Calculated properties

amorphous In-Ga-Zn-O (In:Ga:Zn = 1:1:4), O atom (bonded to 1 In and 3 Zn; 3.53 Å from the defect) at an O vacancy holding one H (charge -1; as H on metal; the missing O was bonded to 1 In and 2 Zn; nearest metals Zn at 1.6 Å, Zn at 1.8 Å, In at 1.8 Å, In at 2.8 Å and Zn at 2.8 Å) / DFT-r2SCAN (remark: not checked against measurements; a learned potential made the glass; metals trap two of the electrons, and in HSE06 such forms are almost never as stable as charge +1; without the cell's charged background, about 0.2 eV higher per unit of positive charge; with the core hole its sign may differ) / initial-state O 1s binding-energy shift (relative to its element's mean in the defect-free film): -0.12 eV / initial-state O 1s binding-energy shift (relative to the same atom without the defect): -0.04 eV
baddeleyite-type HfO2, interstitial tantalum atom (Ta_i), in its lowest form at each charge / DFT-HSE06 (remark: not checked against measurements) / lowest principal value of the elastic dipole (positive if it expands the crystal) (charge -1, Fermi level at the valence band top): 4.3 eV / middle principal value of the elastic dipole (positive if it expands the crystal) (charge -1, Fermi level at the valence band top): 15.9 eV / highest principal value of the elastic dipole (positive if it expands the crystal) (charge -1, Fermi level at the valence band top): 30.9 eV
gaseous SiCl2(C2H4), name: dichloro(ethylene)silicon / binary-encounter-Bethe (BEB) theory on G0W0 levels//ωB97X-D3(BJ) (remark: this method missed its lab check) / peak total electron-impact ionization cross section: 15.3 Å²
tetragonal Al3Ru2 (I4/mmm, No. 139), gallium substitutional on aluminum (Ga_Al), the lowest of the inequivalent sites / DFT-r2SCAN (remark: not checked against measurements) / solution energy (against bulk Ga and bulk Al): 0.62 eV